Simulation summary

Cs2K2H3Br (space group Pmmm)
functional: r2SCAN+D4
electron band mass: 0.81 mₑ

Ga2Al2P3Sb (space group Cmm2)
functional: DFT-PBEsol
electron band mass: 0.18 mₑ

LiHgBr3 (space group C2/m)
functional: optB88-vdW
electron band mass: 0.36 mₑ

InBiS2 (space group R3m)
functional: DFT (LDA)
remark: doubtful
electron band mass: 0.24 mₑ

HgTlAs3O6 (space group R3)
functional: HSE03
electron band mass: 0.88 mₑ

Zr2HgI2Br2 (space group C2/m)
functional: DFT-r2SCAN
electron band mass: 0.95 mₑ

Ba2Sr2AsBiO (space group Imm2)
functional: HISS
electron band mass: 0.26 mₑ

Mg2CdZn2Se5 (space group I-4m2)
functional: r2SCAN+D3(BJ)
electron band mass: 0.16 mₑ